Q: What does DFT-r2SCAN give for CrPd₂Au [P4/mmm]?
A: The K_0 is 156 GPa.